{"formula": "interface model 2 of SiO2 on Si(110)", "case": "Si dangling bond (backed by three Si, a centre of the Pb family) near the interface, z = 2.2 Å into Si, with z = 0 at interface 2", "xc": "HISS", "remark": "one site in one model; shallow levels aren't counted", "most stable defect charge state with the Fermi energy at the top of the silicon valence band [e]": 1, "equilibrium defect charge for the Fermi level at EC of Si [e]": -1}